First-principles data

Within HSE06-D3(BJ)//r²SCAN+rVV10, the reaction O-H* + CrO2Cl2 → O-CrO2Cl* + HCl (first ligand exchange) on α-cristobalite SiO2(101) surface with a single-silanol density of 4.9 nm⁻² (1.63 nm² cell) (remark: r2SCAN+rVV10 missed its lab check on barriers) is found to have an activation barrier relative to the adsorbed state of 0.71 eV, a TS energy vs. separated reactants of 0.21 eV, a reverse activation energy from the adsorbed products of 0.55 eV and an overall energy barrier including desorption (largest rise from any state to a later one) of 0.71 eV.

Within LDA, zinc blende Al0.67Sc0.33N co-doped with 8.33% Mg and 8.33% Si on the cation sites (stress-free, one quasi-random Al24Sc16Si4Mg4N48 cell) (remark: the same calculation in HSE06 missed its lab check) is found to have a theoretical band-gap energy (counting any defect levels) of 2.2 eV.

Within HSE06 on r²SCAN geometries, an O atom (bonded to 3 Ga; 2.66 Å from the defect) at an O vacancy holding one H (charge +1; as H on metal; the missing O was bonded to 3 Ga; nearest metals Ga at 1.9 Å, Ga at 1.9 Å, Ga at 2.6 Å, In at 3.2 Å and Ga at 3.3 Å) in amorphous indium-gallium oxide (1:2 In:Ga) (remark: such values missed their lab check; a learned potential made the glass) is found to have a ¹⁷O C_Q of 4.54 MHz.

Within ωB97M-V/SMD//B3LYP-D4, the aqueous oxidation of the Ge-Si bond of Ge(OH)3-SiH3 (a cluster model of SiGe) by H2O2 with HF (3 further explicit waters, etchant at 1 mol/L, its parts already together, multistep oxidation) (remark: this method missed its lab check) is found to have a free energy of the product complex with respect to the isolated reactants at 25 °C of -430.8 kJ mol⁻¹.